r2SCAN gives Mg₃Pd₂In₄ (C2/m) an interband ε2 (3 eV) of 8.1 and an interband ε2 (5 eV) of 3.6. r2SCAN predicts that ScGa5 (Cmmm) has an interband ε2 (3 eV) of 17 and an interband ε2 (5 eV) of 6.2. r2SCAN predicts that TaNbCo₄ (F4̄3m) has an interband ε2 (0.5 eV) of 130, an interband ε2 (0.75 eV) of 105, an interband ε2 (1 eV) of 61, an interband ε2 (1.25 eV) of 49, an interband ε2 (1.5 eV) of 34 and an interband ε2 (2 eV) of 27. r2SCAN predicts that Ag₅AuIn₂ (Pbam) has an interband ε2 (3 eV) of 4.4 and an interband ε2 (5 eV) of 3.6. r2SCAN gives CaRuIrB2 (I-4m2) an interband ε2 (3 eV) of 6.8 and an interband ε2 (5 eV) of 7.7. r2SCAN predicts that Y₂CuZn₃Al₄ (P4̄m2) has an interband ε2 (3 eV) of 17 and an interband ε2 (5 eV) of 7.4. r2SCAN predicts that Ni₉InAl₂ (P4/mmm) has an interband ε2 (3 eV) of 8.9 and an interband ε2 (5 eV) of 7.7. r2SCAN predicts that Sc3Au4Al7 (C2/m) has an interband ε2 (0.5 eV) of 66, an interband ε2 (0.75 eV) of 52, an interband ε2 (1 eV) of 44, an interband ε2 (1.25 eV) of 35, an interband ε2 (1.5 eV) of 29 and an interband ε2 (2 eV) of 20. r2SCAN predicts that Ba₄Mg₃Al (P4/mmm) has an interband ε2 (3 eV) of 6.7 and an interband ε2 (5 eV) of 2.3. r2SCAN predicts that Rh12Si5 (I4/m) has an interband ε2 (0.5 eV) of 101, an interband ε2 (0.75 eV) of 69, an interband ε2 (1 eV) of 51, an interband ε2 (1.25 eV) of 40, an interband ε2 (1.5 eV) of 35 and an interband ε2 (2 eV) of 23. r2SCAN gives AlZr₃N₂ (P6₃/mmc) an interband ε2 (0.5 eV) of 45, an interband ε2 (0.75 eV) of 36, an interband ε2 (1 eV) of 24, an interband ε2 (1.25 eV) of 32, an interband ε2 (1.5 eV) of 32 and an interband ε2 (2 eV) of 31. r2SCAN predicts that La₃Pt₇Ga₄ (C2/m) has an interband ε2 (3 eV) of 14 and an interband ε2 (5 eV) of 7.6. r2SCAN gives ScNiPt₂ (P4/mmm) an interband ε2 (3 eV) of 23 and an interband ε2 (5 eV) of 7.6. r2SCAN+rVV10 predicts that LaScAs (P4/nmm) has an interband ε2 (3 eV) of 10 and an interband ε2 (5 eV) of 8.8. r2SCAN predicts that ZrPdAg (P6₃/mmc) has an interband ε2 (3 eV) of 12 and an interband ε2 (5 eV) of 11. r2SCAN predicts that DyPd2Ge2 (I4/mmm) has an interband ε2 (0.5 eV) of 36, an interband ε2 (0.75 eV) of 34, an interband ε2 (1 eV) of 25, an interband ε2 (1.25 eV) of 18, an interband ε2 (1.5 eV) of 14 and an interband ε2 (2 eV) of 9.6.